1. Sr9Ca17SnO27 (R3m): DFT-r2SCAN volume 15 Å³ per atom
2. Hf6Co16Si7 (Fm-3m): DFT-r2SCAN volume 12 Å³ per atom